[r²SCAN+rVV10] low-cristobalite SiO₂ (101) facet terminated by single silanols at 4.9/nm², O atom (in F4HOW; bonded to H and W; donating an H bond to O) of the adsorbed product of the step O-WF5* + H2O → O-WF4(OH)* + HF (earlier: WF6 binds at O-H and loses F as HF), θ = 0.61 nm⁻² (remark: the product may have lower forms): bond distance R(O–H) = 0.99 Å, bond distance R(O–W) = 1.81 Å, d(H···O) of the donated H-bond = 1.74 Å, vertical offset Δz from the highest non-H atom of the pre-adsorption surface = 1.4 Å